Relaxed structures from a DFT study of an O vacancy near the interface of HfO2/SiO2 on Si(110)

They can include metastable forms and reference structures, such as a clean host or a free molecule. Learned potentials proposed many of the starting structures, and made any amorphous part.

A periodic cell (H8Hf68O259Si244), relaxed in HSE06:
579
Lattice="10.8885 11.549 0 -10.8885 11.549 0 -0.6497 0.8591 35.8661" pbc="T T T"
Si 2.392 5.862 0.185
Si 2.393 17.405 0.191
Si -2.876 6.007 0.293
Si 1.166 7.915 0.33
Si -4.186 7.981 0.277
Si 6.711 7.978 0.274
Si -8.345 9.863 0.262
Si 2.537 9.865 0.251
Si 7.899 10.043 0.347
Si -2.873 17.549 0.309
Si 1.17 19.46 0.332
Si -2.994 10.043 0.351
Si -4.13 15.514 0.373
Si 6.76 15.516 0.366
Si -4.395 11.935 0.537
Si 6.496 11.935 0.533
Si -2.786 13.601 0.533
Si 8.104 13.602 0.531
Si -8.303 13.69 0.481
Si 2.584 13.69 0.479
Si 1.107 3.946 0.552
Si -9.654 11.776 0.579
Si 1.229 11.779 0.567
Si 1.103 15.494 0.556
Si 3.92 5.969 2.091
Si 3.92 17.517 2.096
Si -5.592 7.913 2.196
Si 5.3 7.913 2.191
Si -7.01 9.804 2.24
Si 3.881 9.803 2.225
Si -1.558 5.986 2.283
Si -0.176 7.924 2.292
Si -1.567 9.86 2.278
Si -5.545 15.622 2.288
Si 5.346 15.623 2.284
Si -1.557 17.535 2.296
Si -0.173 19.472 2.295
Si -1.562 21.41 2.277
Si -1.453 2.103 2.432
Si -5.716 11.76 2.412
Si 5.173 11.76 2.406
Si -6.964 13.732 2.392
Si -1.456 13.652 2.434
Si 3.926 13.733 2.387
Si -0.123 0.176 2.471
Si -0.2 4.063 2.454
Si -0.128 11.725 2.458
Si -0.201 15.61 2.46
Si 2.584 5.995 4.119
Si 2.582 17.543 4.124
Si -2.89 6.004 4.214
Si -4.28 7.901 4.169
Si 1.181 7.899 4.213
Si 6.611 7.902 4.167
Si -8.33 9.802 4.215
Si -2.904 9.815 4.217
Si 2.56 9.801 4.2
Si 7.987 9.817 4.214
Si 6.633 11.742 4.243
Si -4.237 15.628 4.237
Si 6.653 15.628 4.234
Si -2.891 17.553 4.224
Si 1.181 19.448 4.219
Si 1.2 4.098 4.312
Si -9.65 11.741 4.33
Si -4.258 11.74 4.252
Si 1.24 11.74 4.311
Si -8.356 13.714 4.279
Si -2.915 13.675 4.267
Si 2.533 13.714 4.274
Si 7.977 13.675 4.265
Si 1.199 15.645 4.316
Si -1.54 5.996 6.141
Si 3.908 5.988 6.096
Si -5.62 7.9 6.101
Si 5.272 7.901 6.099
Si -6.964 9.823 6.142
Si -1.539 9.818 6.147
Si 3.927 9.822 6.127
Si 5.27 11.757 6.144
Si -5.613 15.619 6.142
Si 5.277 15.62 6.139
Si -1.539 17.546 6.149
Si 3.905 17.536 6.101
Si -1.539 21.369 6.148
Si -1.532 2.138 6.185
Si -0.177 4.076 6.218
Si -0.159 7.901 6.151
Si -0.178 11.749 6.163
Si -5.618 11.755 6.157
Si 10.711 11.751 6.187
Si -6.963 13.692 6.164
Si -1.533 13.685 6.184
Si 3.925 13.694 6.16
Si -0.179 15.625 6.223
Si -0.16 19.453 6.156
Si -2.913 5.996 8.042
Si -4.293 7.902 8.03
Si 6.602 7.901 8.028
Si 1.216 11.754 8.03
Si 1.203 4.058 8.131
Si 2.568 5.973 8.063
Si 1.22 7.913 8.057
Si -8.317 9.836 8.081
Si -2.924 9.818 8.066
Si 2.572 9.833 8.061
Si 7.966 9.822 8.066
Si -9.676 11.755 8.064
Si -4.268 11.761 8.075
Si 6.622 11.765 8.059
Si -8.323 13.688 8.081
Si -2.899 13.687 8.11
Si 2.558 13.694 8.072
Si 7.992 13.689 8.113
Si -4.261 15.609 8.067
Si 1.194 15.611 8.141
Si 6.627 15.611 8.066
Si -2.912 17.543 8.05
Si 2.561 17.526 8.067
Si 1.217 19.467 8.064
Si -1.477 6.007 9.894
Si -5.664 7.901 9.946
Si 5.23 7.894 9.94
Si -0.199 11.74 9.869
Si -1.484 17.561 9.909
Si -0.189 23.288 9.923
Si -1.491 2.134 10.023
Si 3.904 5.939 10.026
Si -0.146 7.93 9.962
Si -1.546 9.829 9.974
Si 3.897 9.837 10.024
Si -5.633 11.762 9.989
Si 5.243 11.769 9.956
Si -7.007 13.693 10.03
Si -1.496 13.68 10.017
Si 3.873 13.703 10.02
Si -5.59 15.586 10.009
Si 5.282 15.597 9.999
Si 3.89 17.498 10.033
Si -0.148 19.482 9.97
Si -1.546 21.381 9.978
Si -0.168 4.081 10.053
Si -6.999 9.843 10.052
Si -0.177 15.632 10.069
Si -4.187 7.884 11.746
Si -2.806 6.012 11.778
Si 6.681 7.884 11.762
Si -9.785 11.743 11.84
Si 1.114 11.742 11.754
Si 6.64 11.794 11.822
Si -4.032 15.586 11.8
Si 6.827 15.601 11.79
Si -2.804 17.566 11.803
Si 1.242 7.879 11.863
Si -2.873 9.835 11.93
Si 7.985 9.841 11.912
Si -4.241 11.779 11.869
Si -8.533 13.726 11.857
Si 2.35 13.733 11.851
Si 1.224 19.433 11.883
Si 2.539 5.952 11.982
Si -8.378 9.851 12.007
Si 2.515 9.857 11.965
Si -2.793 13.612 11.981
Si 8.064 13.637 11.963
Si 2.525 17.504 11.995
Si 1.021 4.081 12.099
Si 1.011 15.632 12.121
Si -5.518 15.664 13.518
Si 5.357 15.664 13.526
Si -5.481 7.989 13.65
Si -5.754 11.989 13.632
Si 5.136 12.009 13.576
Si -7.057 13.908 13.59
Si 3.819 13.913 13.595
Si 5.377 8.027 13.666
Si 4.097 9.945 13.736
Si -0.144 11.706 13.698
Si -1.613 6.016 13.779
Si 4.071 6.022 13.793
Si -0.078 7.8 13.765
Si -1.412 9.689 13.82
Si -6.762 9.897 13.759
Si -1.615 17.562 13.813
Si 4.06 17.564 13.801
Si -0.115 19.38 13.776
Si -1.467 21.262 13.809
Si -0.238 23.296 13.752
Si -1.75 1.943 14.102
Si -0.461 4.012 14.09
Si -1.672 13.448 14.106
Si -0.457 15.548 14.139
O 1.206 11.803 14.687
H 5.882 12.281 14.804
H -2.587 6.207 14.889
O -4.477 8.296 14.911
O 6.382 8.363 14.921
O -9.949 11.906 14.915
H -5.034 12.273 14.875
H -2.614 17.762 14.899
O 3.284 14.348 15.126
O -7.609 14.362 15.106
O 0.835 7.847 15.162
O -5.258 15.517 15.184
O 5.624 15.517 15.193
O 0.795 19.496 15.17
O 3.516 5.499 15.286
O -2.115 9.325 15.274
O 3.508 17.039 15.294
O -2.141 20.956 15.294
O -6.929 9.562 15.379
O 3.889 9.758 15.37
O -2.643 13.01 15.391
O 8.19 13.077 15.417
O 0.285 4.29 15.558
O 0.254 15.774 15.636
Si -6.782 15.598 15.827
Si 4.104 15.594 15.849
Si -3.6 9.203 15.909
Si 7.254 9.275 15.922
O -4.036 10.763 16.078
O 6.8 10.828 16.083
Si -9.675 11.195 16.327
Si 1.221 11.522 16.265
O 0.403 10.142 16.467
Si 0.962 20.432 16.478
Si 0.933 8.614 16.57
Si -3.269 12.104 16.607
Si 7.547 12.171 16.629
O -8.111 11.315 16.771
Si -7.388 9.867 16.879
Si 3.448 9.931 16.89
O 2.672 11.353 16.939
O 0.494 12.722 16.999
Si -0.079 4.355 17.119
O 2.441 8.68 17.149
Si -0.093 16.074 17.174
O 2.419 20.225 17.2
O -3.697 8.464 17.326
O 7.152 8.539 17.336
O -1.424 16.991 17.337
O -1.471 5.156 17.39
O -6.842 15.463 17.412
O 4.042 15.476 17.438
O -10.443 11.939 17.528
O -4.346 12.932 17.512
O 6.46 12.987 17.536
O -2.097 11.613 17.614
O -0.164 20.063 17.578
O -0.289 2.859 17.675
O 0.018 7.93 17.681
O 8.688 11.684 17.665
O 1.12 16.835 17.928
O 1.058 5.093 17.998
O -0.448 14.757 18.036
O -6.337 9.913 18.105
O 4.519 9.945 18.102
Si 0.508 1.707 18.444
Si 0.469 13.494 18.393
O -3.811 5.827 18.641
O -3.801 17.488 18.583
Si -2.225 5.656 18.703
Si -2.212 17.369 18.674
O -8.923 13.695 19.003
O 1.916 13.883 19.017
O -1.881 7.251 19.099
Si -4.349 13.327 19.092
Si 6.484 13.359 19.12
O -1.859 18.948 19.086
Si -0.406 19.72 19.116
Hf -3.995 7.893 19.158
Si -0.385 7.925 19.226
Hf -4.039 19.511 19.161
O -3.568 14.701 19.307
Hf -7.216 15.214 19.321
O 7.311 14.701 19.357
Hf 3.628 15.302 19.357
Hf -1.744 11.082 19.461
Hf 9.093 11.206 19.519
Si 1.291 17.238 19.512
Si 1.228 5.423 19.595
O 4.762 7.901 19.627
Si 4.214 9.474 19.644
O -0.109 12.553 19.613
O -6.063 7.924 19.685
Si -6.623 9.497 19.664
O -5.855 13.58 19.74
O 0.685 18.73 19.742
O -0.221 1.164 19.821
O 2.809 5.498 19.828
O 4.986 13.636 19.761
O 2.87 17.196 19.797
O -0.491 9.375 19.936
O -3.148 9.582 19.87
O 7.699 9.651 19.873
O -3.589 12.143 19.946
O 0.555 6.857 19.983
O 7.215 12.168 19.996
O -0.545 21.065 20.006
O -1.872 4.928 20.105
O -8.114 9.811 20.149
O 2.722 9.793 20.111
O -1.915 16.593 20.059
O 0.559 16.167 20.45
O -5.859 16.333 20.417
O 0.571 4.219 20.45
O 5.018 16.329 20.531
Hf -3.889 4.539 20.745
O -5.621 10.161 20.732
Hf -3.888 16.101 20.669
O 5.212 10.087 20.758
O -4.155 6.702 21.009
Hf 1.627 12.973 21.049
O -4.205 18.272 20.977
Hf -9.293 13.046 21.111
O -7.869 14.493 21.119
O 2.978 14.504 21.129
Hf 4.477 6.621 21.376
Hf 4.516 18.206 21.428
O -1.817 11.279 21.494
Hf 6.896 10.735 21.612
Hf -3.942 10.775 21.597
O 8.992 11.269 21.566
O -7.729 12.043 21.84
O 3.196 12.019 21.775
Hf -0.78 4.537 21.922
Hf -0.796 16.388 21.919
O 3.074 7.94 21.983
O -10.167 11.216 22.015
O 0.742 11.173 21.954
Hf -6.287 13.635 21.981
Hf 4.583 13.661 21.968
O -4.507 14.626 22.026
O 3.125 19.533 22.047
O -1.32 7.5 22.1
Hf -8.396 10.012 22.148
Hf 2.497 9.978 22.127
O 6.392 14.606 22.081
O -1.342 18.877 22.074
Hf -0.867 9.464 22.24
Hf -0.918 20.927 22.211
O -2.766 5.018 22.514
O -2.866 16.579 22.503
O -3.079 9.231 22.613
O -5.217 11.998 22.623
O 5.659 12.016 22.626
O -3.078 20.696 22.555
O -1.484 2.796 22.716
O -1.388 14.554 22.689
O 3.408 5.554 22.763
Hf -3.111 7.124 22.797
O 1.034 13.673 22.797
O 3.425 17.145 22.805
Hf -3.193 18.643 22.806
O 0.986 2.205 22.853
O 0.508 5.523 22.931
O 0.94 20.313 22.904
O 0.968 8.782 22.961
O 0.578 17.116 23.028
O -5.246 7.402 23.1
O 5.589 7.382 23.077
Hf -0.761 12.483 23.209
Hf 10.139 12.379 23.253
Hf 1.774 6.951 23.417
Hf 1.818 18.548 23.473
O -7.126 14.429 23.717
O 3.755 14.45 23.712
Hf -3.291 14.533 23.703
O -7.089 10.018 23.767
O 3.782 9.999 23.751
O -2.663 12.615 23.763
Hf 7.562 14.391 23.778
O -1.09 10.55 23.889
O -1.103 21.98 23.877
O 8.236 12.46 23.956
O -4.904 16.248 24.439
O 5.982 16.209 24.459
Hf -6.871 16.381 24.512
Hf 4.019 16.382 24.535
Hf -5.987 8.493 24.614
Hf 4.877 8.47 24.61
O -4.589 10.125 24.641
O 6.284 10.106 24.592
Hf -5.896 11.687 24.578
Hf 4.951 11.653 24.562
O -2.551 6.693 24.744
Hf -8.967 13.828 24.747
Hf 1.902 13.856 24.718
O -2.546 18.27 24.746
O 3.327 7.087 24.798
O -4.82 13.432 24.786
O 6.039 13.393 24.819
O 3.362 18.67 24.857
O -10.661 12.641 25.012
O 0.166 12.755 24.994
O 3.114 12.328 25.234
O 2.097 4.262 25.259
O 0.691 6.758 25.335
O -7.733 12.317 25.267
O 2.095 15.83 25.272
Hf -2.605 10.476 25.412
Hf 8.284 10.545 25.412
O 0.706 18.376 25.379
O -2.929 15.087 25.633
O -2.946 3.484 25.657
Hf -3.741 5.424 26.01
O -5.009 7.07 26.002
O -1.181 9.157 25.954
Hf -3.733 16.997 26.015
O -5.029 18.634 25.987
O -1.197 20.755 26.022
Hf -1.08 7.282 26.101
Hf -1.084 18.882 26.124
O -2.008 12.004 26.42
O 8.925 12.001 26.501
O 3.901 5.405 26.641
O -6.359 9.225 26.593
O 4.492 9.215 26.575
O -5.602 11.802 26.639
O 5.213 11.786 26.621
Hf -4.423 13.895 26.722
O 3.899 16.953 26.659
Hf 1.766 5.659 26.792
Hf 6.429 13.876 26.759
Hf 1.756 17.225 26.81
O -9.274 13.591 26.887
O 1.594 13.598 26.873
Hf -0.109 12.081 27.019
O -3.499 9.81 27.093
O 7.337 9.871 27.065
Hf -10.964 12.053 27.066
O -6.463 14.104 27.201
O 4.404 14.1 27.222
O -2.292 6.102 27.316
O -2.305 17.694 27.33
O -9.131 10.823 27.388
O 1.715 10.835 27.351
Hf -7.615 12.343 27.414
Hf 3.231 12.344 27.397
O -4.65 15.823 27.397
O 6.235 15.804 27.419
Hf -6.423 7.334 27.453
Hf 4.452 7.328 27.452
O 0.158 4.667 27.573
O 2.439 7.536 27.588
O 0.142 16.227 27.571
O 2.454 19.085 27.617
Hf -5.152 10.197 27.915
Hf 5.688 10.205 27.903
O -0.13 7.412 27.969
O -0.12 18.962 27.993
Hf 1.107 9.036 28.253
Hf 1.132 20.581 28.284
O -0.443 13.314 28.448
Hf -6.473 15.725 28.421
Hf 4.397 15.737 28.429
O -0.401 1.752 28.493
O 2.476 4.547 28.464
O -0.506 10.459 28.465
O 6.829 13.103 28.501
O -4.038 13.204 28.506
O 2.455 16.095 28.474
O -0.472 22.001 28.509
Hf 1.053 3.043 28.703
Hf 1.028 14.593 28.691
O -5.55 8.502 28.939
O 5.324 8.501 28.924
Hf -1.111 5.667 28.979
O -6.578 11.431 29.014
O 4.262 11.426 29.002
Hf -1.12 17.226 28.984
O -5.98 17.608 29.022
O 4.907 17.612 29.028
O -8.239 13.375 29.264
O 2.611 13.371 29.26
O -2.626 4.616 29.727
O -2.846 11.297 29.655
O 8.076 11.273 29.717
O -2.635 16.171 29.732
Si -1.377 10.651 29.828
Si -1.337 22.195 29.875
Si -3.567 12.716 29.956
Si 7.313 12.675 29.971
O 0.202 4.34 30.136
O 1.733 8.953 30.059
O 0.19 15.882 30.134
O 1.761 20.507 30.087
O -6.207 14.843 30.326
O 4.673 14.833 30.324
O -1.66 9.188 30.351
O -1.592 20.73 30.404
O -1.161 6.751 30.634
Hf -5.53 7.225 30.637
Hf 5.36 7.228 30.624
Hf -6.774 12.683 30.59
Hf 4.091 12.68 30.577
O -2.541 13.743 30.634
O 8.317 13.737 30.626
O -1.168 18.284 30.654
O -0.478 11.505 30.858
O 6.015 12.434 30.893
O -4.849 12.467 30.897
O -0.428 23.052 30.89
O -3.667 7.568 31.032
O -3.666 19.148 31.001
Si -2.721 3.737 31.067
Si -2.714 15.292 31.074
Si -2.106 7.912 31.205
Si -2.102 19.456 31.221
O -6.889 8.393 31.402
O 3.98 8.387 31.364
Si 2.389 8.485 31.481
Si 2.407 20.04 31.511
O 0.441 2.326 31.66
Si 0.052 3.904 31.708
O 0.421 13.866 31.655
Si 0.051 15.449 31.707
Si -5.691 15.598 31.72
Si 5.188 15.592 31.717
O -6.036 17.148 31.701
O 4.833 17.139 31.698
O 1.781 7.048 31.911
O -4.096 15.444 31.883
O 6.785 15.45 31.874
O 1.796 18.6 31.928
O -1.502 4.076 32.102
O -7.579 11.781 32.137
O 3.281 11.785 32.122
Si -0.234 12.449 32.129
O -1.499 15.637 32.112
Si -11.088 12.459 32.152
O 1.995 9.516 32.646
O 1.094 4.672 32.669
O 1.102 16.215 32.661
O 2.003 21.074 32.671
O -1.899 8.329 32.755
O -6.459 14.675 32.833
O 4.428 14.667 32.832
O -1.933 19.844 32.782
O -1.614 12.656 32.94
O 9.3 12.666 32.948
Si 2.271 11.028 33.13
O -10.005 11.804 33.137
O 0.847 11.776 33.102
Si 1.279 6.208 33.184
Si -8.591 11.034 33.152
Si 1.288 17.747 33.189
O -0.187 6.628 33.681
O -0.18 18.168 33.683
Si -1.317 7.685 34.091
Si -1.314 19.213 34.107
O 2.264 6.425 34.475
Si -1.928 12.703 34.515
Si 8.964 12.705 34.519
Si -6.531 14.625 34.46
Si 4.356 14.621 34.459
O 2.268 17.958 34.484
O -8.132 10.934 34.717
O 2.731 10.935 34.695
O -2.479 6.901 34.892
H 5.164 8.804 34.947
O -2.716 11.338 34.915
O 8.17 11.34 34.906
O -2.742 14.043 34.941
O 8.148 14.046 34.938
O -8.072 14.631 34.946
O 2.816 14.63 34.944
O -2.458 18.419 34.923
H -5.734 8.81 34.95
O -0.638 8.835 35.005
O -5.851 13.257 35.016
O 5.037 13.253 35.014
O -5.771 15.971 34.97
O 5.118 15.967 34.966
O -0.635 20.374 35.008
O -0.509 12.803 35.237
O -0.517 1.249 35.262
H -0.487 4.629 35.281
H -0.491 16.176 35.286
